DFT results

With r2SCAN+rVV10, we obtain for CdZn2Te3 [Cc] a theoretical density of 5.75 g cm⁻³, an E_hull (compound itself excluded from the hull) of 5 meV per atom and a cohesive energy of 2.56 eV/atom.
With r²SCAN, we obtain for Zr3Ni5 [Cmcm] a theoretical density of 7.98 g cm⁻³, an E_hull (compound itself excluded from the hull) of 33 meV per atom, a cohesive energy of 5.46 eV/atom and a DOS at the Fermi level of 0.68 per eV per atom.
Calculations on aluminium monosulfide [R3m] with r2SCAN+rVV10 yield a theoretical density of 2.25 g cm⁻³, an E_hull (compound itself excluded from the hull) of 40 meV per atom and a cohesive energy of 4.42 eV/atom.
Calculations on Y8As3S4 [C2/m] with r²SCAN yield a theoretical density of 4.95 g cm⁻³, an E_hull (compound itself excluded from the hull) of 21 meV per atom, a cohesive energy of 5.50 eV/atom and a DOS at the Fermi level of 0.36 per eV per atom.
With r²SCAN, we obtain for Mg7WO8(O2)4 [P1] a theoretical density of 4.22 g cm⁻³, an E_hull (compound itself excluded from the hull) of 294 meV per atom and a cohesive energy of 4.59 eV/atom.
Calculations on CaPbTe2 [R-3m] with optB86b-vdW yield a theoretical density of 6.25 g cm⁻³ and an E_hull (compound itself excluded from the hull) of 25 meV per atom.
With r²SCAN, we obtain for Fe3Ir4 [I4/mmm] a theoretical density of 16.60 g cm⁻³, an E_hull (compound itself excluded from the hull) of 140 meV per atom, a cohesive energy of 6.11 eV/atom and a DOS at the Fermi level of 0.84 per eV per atom.
With r²SCAN, we obtain for Rb2Pd(BrO3)6 [R-3] a theoretical density of 4.01 g cm⁻³, an E_hull (compound itself excluded from the hull) of 253 meV per atom and a cohesive energy of 2.55 eV/atom.
Calculations on SrCu2Sb2 [P4/nmm] with r2SCAN+rVV10 yield a theoretical density of 6.89 g cm⁻³, an E_hull (compound itself excluded from the hull) of -10 meV per atom, a cohesive energy of 3.67 eV/atom and a DOS at the Fermi level of 0.28 per eV per atom.
Calculations on FePd6Au [Fm-3m] with r²SCAN yield a theoretical density of 12.34 g cm⁻³, an E_hull (compound itself excluded from the hull) of 46 meV per atom, a cohesive energy of 4.17 eV/atom and a DOS at the Fermi level of 0.81 per eV per atom.
With r²SCAN, we obtain for Zr3WN6 [Iba2] a theoretical density of 7.09 g cm⁻³ and a cohesive energy of 6.77 eV/atom.
Calculations on BaAg2 [Imma] with DFT-LDA yield a theoretical density of 7.69 g cm⁻³, an E_hull (compound itself excluded from the hull) of -25 meV per atom and a DOS at the Fermi level of 0.34 per eV per atom.
With r²SCAN, we obtain for Cu2HgSnSe2S2 [C2] a theoretical density of 6.05 g cm⁻³, an E_hull (compound itself excluded from the hull) of 21 meV per atom and a cohesive energy of 3.16 eV/atom.
With r²SCAN, we obtain for beta-MgPd3 [Pm-3m] a theoretical density of 9.39 g cm⁻³, an E_hull (compound itself excluded from the hull) of 8 meV per atom, a cohesive energy of 3.97 eV/atom and a DOS at the Fermi level of 0.91 per eV per atom.
With r²SCAN, we obtain for Ba8Rh7SbF40 [P-1] a theoretical density of 5.52 g cm⁻³, an E_hull (compound itself excluded from the hull) of 88 meV per atom and a cohesive energy of 4.51 eV/atom.
With r²SCAN, we obtain for Yb3AlO [Pm-3m] a theoretical density of 8.85 g cm⁻³, an E_hull (compound itself excluded from the hull) of -48 meV per atom, a cohesive energy of 3.99 eV/atom and a DOS at the Fermi level of 1.59 per eV per atom.
Calculations on Rb2Pb2Se3 [C2/c] with r²SCAN yield a theoretical density of 5.53 g cm⁻³, an E_hull (compound itself excluded from the hull) of -13 meV per atom and a cohesive energy of 3.06 eV/atom.
Calculations on Tm2Mo2C3 [C2/m] with r²SCAN yield a theoretical density of 9.38 g cm⁻³, an E_hull (compound itself excluded from the hull) of 38 meV per atom and a DOS at the Fermi level of 0.33 per eV per atom.
With r²SCAN, we obtain for Sc2Tc2C3 [C2/m] a theoretical density of 6.05 g cm⁻³, a cohesive energy of 6.73 eV/atom and a DOS at the Fermi level of 0.387 per eV per atom.
With r²SCAN, we obtain for NaSr4B3N6 [Im-3m] a theoretical density of 3.80 g cm⁻³, an E_hull (compound itself excluded from the hull) of -60 meV per atom and a cohesive energy of 5.22 eV/atom. When it is measured, the density is 3.754 g/cm³ (cubic, calculated from X-ray cell).
Calculations on MgRhIn4 [I4/mcm] with r²SCAN yield a theoretical density of 7.50 g cm⁻³, an E_hull (compound itself excluded from the hull) of 10 meV per atom, a cohesive energy of 3.09 eV/atom and a DOS at the Fermi level of 0.43 per eV per atom.
Calculations on Ca2CdTe3 [Cc] with r2SCAN+rVV10 yield a theoretical density of 3.93 g cm⁻³, an E_hull (compound itself excluded from the hull) of 244 meV per atom and a cohesive energy of 3.42 eV/atom.
Calculations on Zr2PtSi2 [C2/m] with r²SCAN yield a theoretical density of 8.42 g cm⁻³, an E_hull (compound itself excluded from the hull) of 40 meV per atom, a cohesive energy of 6.36 eV/atom and a DOS at the Fermi level of 0.48 per eV per atom.
With r²SCAN, we obtain for ZrMoN2 [P-6m2] a theoretical density of 8.03 g cm⁻³, a cohesive energy of 6.26 eV/atom and a DOS at the Fermi level of 0.176 per eV per atom.
Calculations on GeCl [R-3m] with r²SCAN yield a theoretical density of 3.07 g cm⁻³, an E_hull (compound itself excluded from the hull) of 42 meV per atom and a cohesive energy of 3.23 eV/atom.
Calculations on BiAsTeSe2 [R3m] with r2SCAN+rVV10 yield a theoretical density of 6.81 g cm⁻³, an E_hull (compound itself excluded from the hull) of 10 meV per atom and a cohesive energy of 2.94 eV/atom.
With r2SCAN+rVV10, we obtain for RhGeTe [Pbca] a theoretical density of 8.55 g cm⁻³, an E_hull (compound itself excluded from the hull) of -60 meV per atom and a cohesive energy of 4.66 eV/atom.
With r²SCAN, we obtain for CeRu3B2 [P6/mmm] a theoretical density of 9.79 g cm⁻³, an E_hull (compound itself excluded from the hull) of -23 meV per atom, a cohesive energy of 6.41 eV/atom and a DOS at the Fermi level of 0.65 per eV per atom.
Calculations on Zr5RuSb3 [P63/mcm] with r²SCAN yield a theoretical density of 7.98 g cm⁻³, an E_hull (compound itself excluded from the hull) of 82 meV per atom, a cohesive energy of 5.43 eV/atom and a DOS at the Fermi level of 0.94 per eV per atom.
Calculations on WRu3In2 [Cmmm] with r²SCAN yield a theoretical density of 12.49 g cm⁻³, an E_hull (compound itself excluded from the hull) of 103 meV per atom, a cohesive energy of 5.31 eV/atom and a DOS at the Fermi level of 0.16 per eV per atom.
Calculations on Ir2BeAl [Fm-3m] with r²SCAN yield a theoretical density of 14.30 g cm⁻³, an E_hull (compound itself excluded from the hull) of 23 meV per atom, a cohesive energy of 6.24 eV/atom and a DOS at the Fermi level of 0.21 per eV per atom.
With GGA-PBEsol, we obtain for Ta4ZnB [P4/mcc] a theoretical density of 14.96 g cm⁻³, an E_hull (compound itself excluded from the hull) of 13 meV per atom and a DOS at the Fermi level of 0.54 per eV per atom.